First-principles data

O vacancy filled by one H in amorphous Ga-Sn-Zn oxide, Ga:Sn:Zn atomic ratio 1:2:4 / HSE06 (relaxed in HSE06) (remark: a learned potential made the glass; not checked against measurements) / site-to-site spread (SD) of the lowest single-jump barrier, metal-site H to OH, q = +1 0.69 eV / lowest single-hop barrier, standard deviation over sites (q = +1, H moves among the metals) 0.84 eV
interstitial Cl in amorphous In-Ga oxide (In:Ga = 1:2) / hybrid DFT (HSE06) (remark: a learned potential made the glass; not checked against measurements; a lower hop is often missed; one hop doesn't show how mobile it is) / σ(Ea) over sites, lowest single hop of Cl, q = -1 0.54 eV
interstitial O in amorphous In-Zn oxide (In:Zn = 1:1) / DD-PBE0 (remark: a learned potential made the glass; not checked against measurements; it may sooner change its charge at most sites; a lower hop is often missed) / standard deviation over sites of the lowest single-hop barrier (charge 0, the O-O bond passes to another pair of O) 0.13 eV
O_i in low-density a-InGaZnO4 (ρ = 5.24 g/cm³) / hybrid DFT (HSE06) (remark: a learned potential made the glass; not checked against measurements; it may sooner change its charge at most sites; a lower hop is often missed) / standard deviation over sites of the lowest single-hop barrier (charge 0, the O-O bond passes to another pair of O) 0.28 eV